Computed values

With r2SCAN, we obtain for Sr₂AlSi₃ (Imm2, orthorhombic) a shear modulus of 39.6 GPa, a modulus of elasticity in tension of 95.9 GPa, a Poisson's ratio of 0.21, a ρ of 3.38 g cm⁻³, an incompressibility K of 51.7 GPa and an elastic anisotropy index Aᵁ of 1.3.

Calculations on CaAu₂SnGe (P4/nmm, tetragonal) with r2SCAN yield a shear modulus of 19.3 GPa, a modulus of elasticity in tension of 53.4 GPa, a Poisson's ratio of 0.39, a ρ of 9.35 g cm⁻³, an incompressibility K of 76.2 GPa and an elastic anisotropy index Aᵁ of 0.18.

Calculations on Nb₆PdSn (Cmmm, orthorhombic) with r2SCAN yield a shear modulus of 59.7 GPa, a modulus of elasticity in tension of 161 GPa, a Poisson's ratio of 0.35, a ρ of 9.08 g cm⁻³, an incompressibility K of 179 GPa and an elastic anisotropy index Aᵁ of 0.56.

Calculations on ordered HgGe₀.₅Si₀.₅As₂ (I-4, tetragonal) with r2SCAN+rVV10 yield a shear modulus of 32.6 GPa, a modulus of elasticity in tension of 84.1 GPa, a Poisson's ratio of 0.29, a ρ of 6.82 g cm⁻³, an incompressibility K of 67.1 GPa and an elastic anisotropy index Aᵁ of 0.72.

Measurements on FeV2O4 (spinel, Fd-3m) find a density of 4.89 g/cm³ (X-ray density). With r2SCAN+U, we obtain for FeV₂O₄ (I4₁/a, tetragonal) a shear modulus of 57.0 GPa, a modulus of elasticity in tension of 155 GPa, a Poisson's ratio of 0.36, a ρ of 4.83 g cm⁻³, an incompressibility K of 183 GPa and an elastic anisotropy index Aᵁ of 0.58.

Calculations on Ba2MgB2S6 (C2/m) with r2SCAN yield a shear modulus of 18.7 GPa, a modulus of elasticity in tension of 49.3 GPa, a Poisson's ratio of 0.32, a ρ of 3.41 g cm⁻³, an incompressibility K of 41.3 GPa and an elastic anisotropy index Aᵁ of 5.3.

Calculations on Gd₂CoGa₈ (P4/mmm, tetragonal) with r2SCAN yield a shear modulus of 55.3 GPa, a modulus of elasticity in tension of 136 GPa, a Poisson's ratio of 0.23, a ρ of 7.84 g cm⁻³, an incompressibility K of 84.5 GPa and an elastic anisotropy index Aᵁ of 0.03.

With r2SCAN, we obtain for Ti₂CuSi₄ (Cmcm, orthorhombic) a shear modulus of 109 GPa, a modulus of elasticity in tension of 260 GPa, a Poisson's ratio of 0.19, a ρ of 4.65 g cm⁻³, an incompressibility K of 137 GPa and an elastic anisotropy index Aᵁ of 0.28.

With r2SCAN, we obtain for Ta₂MnRu (P4/mmm, tetragonal) a shear modulus of 113 GPa, a modulus of elasticity in tension of 297 GPa, a Poisson's ratio of 0.31, a ρ of 14.4 g cm⁻³, an incompressibility K of 265 GPa and an elastic anisotropy index Aᵁ of 0.13.

Calculations on Ag₃Zn₇ (C2/m, monoclinic) with r2SCAN yield a shear modulus of 28.1 GPa, a modulus of elasticity in tension of 77.2 GPa, a Poisson's ratio of 0.37, a ρ of 8.69 g cm⁻³, an incompressibility K of 101 GPa and an elastic anisotropy index Aᵁ of 3.4.

With r2SCAN, we obtain for CoNi₂Al₃ (P4/mmm, tetragonal) a shear modulus of 99.1 GPa, a modulus of elasticity in tension of 251 GPa, a Poisson's ratio of 0.26, a ρ of 6.11 g cm⁻³, an incompressibility K of 177 GPa and an elastic anisotropy index Aᵁ of 1.0.

Calculations on CaBi₂RuO₈ (P2/m, monoclinic) with r2SCAN yield a shear modulus of 64.1 GPa, a modulus of elasticity in tension of 166 GPa, a Poisson's ratio of 0.29, a ρ of 7.09 g cm⁻³, an incompressibility K of 132 GPa and an elastic anisotropy index Aᵁ of 1.9.

Calculations on BaYBO4 (P21/m) with r2SCAN yield a shear modulus of 27.0 GPa, a modulus of elasticity in tension of 73.0 GPa, a Poisson's ratio of 0.35, a ρ of 5.56 g cm⁻³, an incompressibility K of 66.5 GPa and an elastic anisotropy index Aᵁ of 6.5.

With r2SCAN, we obtain for YHf2Sn (Cmcm) a shear modulus of 52.6 GPa, a modulus of elasticity in tension of 131 GPa, a Poisson's ratio of 0.24, a ρ of 9.30 g cm⁻³, an incompressibility K of 85.0 GPa and an elastic anisotropy index Aᵁ of 0.79.

With r2SCAN+rVV10, we obtain for Sr₄As₂O (I4/mmm, tetragonal) a shear modulus of 36.7 GPa, a modulus of elasticity in tension of 89.5 GPa, a Poisson's ratio of 0.22, a ρ of 4.52 g cm⁻³, an incompressibility K of 52.9 GPa and an elastic anisotropy index Aᵁ of 0.14.

Calculations on Ti₃Rh₄Al₈ (Fm-3m, cubic) with r2SCAN yield a shear modulus of 98.6 GPa, a modulus of elasticity in tension of 245 GPa, a Poisson's ratio of 0.24, a ρ of 5.79 g cm⁻³, an incompressibility K of 160 GPa and an elastic anisotropy index Aᵁ of 0.14.